First-principles data

1. C5H4F2OS2 [C2/c], +1.5% biaxial strain in the (100) plane, other dimensions held: RS-DDH theoretical smallest valence-to-conduction band gap at the same k-point 6.464 eV
2. rhombohedral ZrFeBiSrO$_{6}$ [R3]: PBEsol (remark: not the ground state; doubtful: two programs disagree under PBEsol) m$_{e}$* 3.56 m_e
3. monoclinic Sr-Ir-Cd compound Sr$_{2}$IrCd$_{2}$ [C2/m]: r²SCAN mean radius of the first coordination shell around the cadmium site 2.802 Å
4. monoclinic Ge$_{6}$H$_{22}$N$_{2}$O$_{6}$P$_{2}$ [P2$_{1}$/c]: rVV10 E$_{f}$ -0.48 eV atom⁻¹
5. KCaHgSb [P-43m]: PBEsol C$_{44}$ 19.29 GPa, Poisson's ratio (Hill) 0.217, polycrystalline P-wave velocity 3.095 km/s, isotropic aggregate V$_{S}$ 1.861 km/s, Debye temperature from elastic constants 196.9 K
6. tetragonal copper cadmium oxide Cu$_{2}$CdO$_{4}$ [I4$_{1}$/a]: LDA (remark: doubtful: it includes the strain energy of another functional's geometry) E$_{f}$ -0.90 eV atom⁻¹
7. tetragonal silver nickel tin sulfide Ag$_{2}$NiSnS$_{4}$ [I$\bar{4}$]: r²SCAN magnetic moment 0.00 μ_B/atom
8. monoclinic manganese mercury iodide MnHgI$_{2}$ [C2/m]: HSE06 highest spin moment of any atom 4.500 Bohr magnetons